hexagonal Al2AuAgO4 (space group P-6m2) by r2SCAN => ΔE_f -2.18 eV/atom
monoclinic Co4WV3Ge4 (space group Pm) by MACE-MPA-0 (machine-learned potential) => ΔE_f -0.24 eV/atom